Computed values

LaCmAu₂ (P2₁/m, no. 11), transition: Néel; r2SCAN disordered spins; molecular-field Néel point from a spin-disorder calculation: 147 K